amorphous HfO<sub>2</sub> on single-layer WSe<sub>2</sub>, added F atom (bonded to 3 W at 2.17 to 2.22 Å; 2.3 Å into the monolayer WSe2 from the interface) at a Se vacancy with added 2 F (charge 0; 1.3 Å into the monolayer WSe2 from the interface) in a stack by HSE06 on HSE06+D3(BJ) geometries (remark: one small model of the interface) → ground-state F partial charge from intrinsic atomic orbitals -0.45 e